First-principles data

| Formula | Case | Functional | Remark | Result |
|---|---|---|---|---|
| elementary step SiHF3* → SiF3* + H* at the Ni/Si-terminated (111) surface of NiSi | - | r2SCAN+rVV10//rev-vdW-DF2 | the same calculation in rev-vdW-DF2 missed its lab check | activation barrier from the adsorbed reactant 0.30 eV; energy of the transition state relative to the gas-phase reactant 0.02 eV |
| decomposition of H2O* to OH* + H* over aluminum-terminated RuAl(100) with preadsorbed oxygen (20.5 atoms/nm²) | 1.07 nm² surface supercell | r2SCAN+rVV10//rev-vdW-DF2 | the same calculation in rev-vdW-DF2 missed its lab check on clean surfaces' barriers; the surface itself rearranges; the layer has a lower arrangement that the search missed; the barrier may be too high, as the path starts above the reactants' lowest state; the layer rearranges into a higher form than its reference, and a lower one may exist; may include a further rebuilding of the surface | activation barrier from the adsorbed reactant 2.22 eV |
| dissociation of adsorbed N2 into 2 adsorbed N atoms on Cu(111) | - | optB88-vdW//rev-vdW-DF2 | the same calculation in rev-vdW-DF2 missed its lab check | activation barrier from the adsorbed reactant 3.90 eV; energy of the transition state relative to the gas-phase reactant 3.80 eV |
| elementary step OBO* + * → BO* + O* on Mo(321) | - | optB88-vdW//rev-vdW-DF2 | the same calculation in rev-vdW-DF2 missed its lab check | activation barrier from the adsorbed reactant 0.84 eV |